First-principles data

compound & symmetry & case & lab value & method & result \\
\hline
Ti₂TaNbMo₄ & P2₁/m & 2 + 2 superlattice & - & LDA+SOC & D(E) averaged from about 0.4 eV below to about 0.4 eV above E_F 1.038 states/eV per atom \\
InAlNSb & P3m1 & - & - & PBE & atomic volume 22.3 A^3/atom \\
C11b WSi₂ & - & - & formation enthalpy = -92 kJ/mol (MoSi2-type, C11b, 298 K) & r2SCAN+D3(BJ) & enthalpy of formation -0.38 eV per atom \\
SbAsS₂I₂ & P2₁/m & 2 + 2 superlattice & - & WC & theoretical bandgap 0.88 eV \\